{"formula": "a free-standing (111) film of 5 cation layers cut from polar orthorhombic (Pca21) Hf0.5Zr0.5O2", "case": "polar axis c, Hf and Zr in alternate planes, with 4 HF taken up on each face per 45 Å² cell", "xc": "r2SCAN+rVV10", "remark": "not checked against measurements", "film-center polar displacement along the bulk polar direction divided by the bulk polar displacement [%]": 77, "in-plane polar displacement of cations relative to anions at the film centre (magnitude) [Å]": 0.227, "u_cation − u_anion at the slab center, projected on the normal pointing to the positive face [Å]": 0.063}
{"formula": "isolated slab with 5 metal-atom layers built from bulk ferroelectric Pca21 ZrO2 in the (011) orientation", "case": "bulk P ∥ c, clean slab", "xc": "r2SCAN+rVV10", "remark": "not checked against measurements; it may have no barrier to the lower form; only metastable", "film-center polar displacement along the bulk polar direction divided by the bulk polar displacement [%]": 76, "in-plane polar displacement of cations relative to anions at the film centre (magnitude) [Å]": 0.240, "u_cation − u_anion at the slab center, projected on the normal pointing to the positive face [Å]": 0.079}
{"formula": "a free-standing (100) film of 6 cation layers cut from polar orthorhombic (Pca21) HfO2", "case": "polar axis c, with 4 H2O taken up on each face per 25 Å² cell", "xc": "r2SCAN+rVV10", "remark": "not checked against measurements", "film-center polar displacement along the bulk polar direction divided by the bulk polar displacement [%]": 100, "in-plane polar displacement of cations relative to anions at the film centre (magnitude) [Å]": 0.289, "magnitude of the relative cation–anion displacement along the surface normal in the middle of the slab [Å]": 0.000}